| formula | space group | method | result | measured |
|---|---|---|---|---|
| TiTaS4 | Cm, #8 | r2SCAN+rVV10 | mass density 5.04 g/cm³; signed distance to the hull of all other phases (positive above) 96 meV per atom; E_coh 5.53 eV per atom; electronic DOS g(E_F) 0.18 per eV per atom | - |
| BaOs2Si2 | I4/mmm, #139 | r²SCAN | mass density 9.30 g/cm³; E_coh 5.99 eV per atom; electronic DOS g(E_F) 0.385 per eV per atom | - |
| ZnO2 | Pa-3 | r2SCAN+rVV10 | mass density 5.65 g/cm³; signed distance to the hull of all other phases (positive above) 185 meV per atom; E_coh 3.41 eV per atom | density = 5.5 g/cm³ (298 K) |
| AcGaGe | I41md | GGA-PBEsol | mass density 8.26 g/cm³; electronic DOS g(E_F) 0.31 per eV per atom | - |
| Cs2Ta3SnSb4 | R-3m, #166 | r2SCAN+rVV10 | mass density 7.73 g/cm³; E_coh 4.52 eV per atom; electronic DOS g(E_F) 0.196 per eV per atom | - |
| NdNiSb | P4/nmm, #129 | r²SCAN | mass density 7.98 g/cm³; signed distance to the hull of all other phases (positive above) 99 meV per atom; electronic DOS g(E_F) 0.40 per eV per atom | - |
| OsAl | Pm-3m, #221 | GGA-PBE | mass density 13.12 g/cm³; signed distance to the hull of all other phases (positive above) 37 meV per atom; E_coh 6.29 eV per atom; electronic DOS g(E_F) 0.67 per eV per atom | density = 13.288 g/cm³ (X-ray) |
| Li3BN2 | P21/c | r²SCAN | mass density 1.78 g/cm³; signed distance to the hull of all other phases (positive above) -203 meV per atom; E_coh 4.38 eV per atom | density = 1.737 g/cm³ (β, monoclinic, calculated from X-ray cell) |
| Tm2SiI2 | R-3m, #166 | rev-vdW-DF2 | mass density 6.69 g/cm³; signed distance to the hull of all other phases (positive above) -32 meV per atom; electronic DOS g(E_F) 0.11 per eV per atom | - |
| AlRh7V8O32 | C2/m, #12 | r²SCAN | mass density 4.87 g/cm³; signed distance to the hull of all other phases (positive above) 2 meV per atom; E_coh 5.52 eV per atom | - |
| Y2Tc | I4/mcm, #140 | GGA-PBE | mass density 6.14 g/cm³; E_coh 5.09 eV per atom; electronic DOS g(E_F) 1.21 per eV per atom | - |
| Lu5In3 | P63/mcm, #193 | GGA-PBE | mass density 9.28 g/cm³; signed distance to the hull of all other phases (positive above) 9 meV per atom; E_coh 3.81 eV per atom; electronic DOS g(E_F) 1.16 per eV per atom | - |